First-principles data

- wurtzite GaN in P6₃mc, aluminum-for-gallium substitution adjacent to a gallium vacancy, charge -2, spin 1/2, about C1 symmetry, nucleus: Ga with 4 N at 1.92 to 1.95 Å, 1.93 Å from the atom with the most spin: DD-PBE0 on HSE06 geometries e²qQ/h for ⁶⁹Ga -14.3 MHz, Voronoi spin population of the atom -0.002 electrons